- a-InZnO (In:Zn = 5:1), In atom (bonded to 5 O at 2.07 to 2.23 Å), defect-free, quenched sample 2: LAK on r²SCAN geometries (remark: such values missed their lab check, which had only other elements; a learned potential made the glass) quadrupole coupling constant C_Q of ¹¹⁵In 142 MHz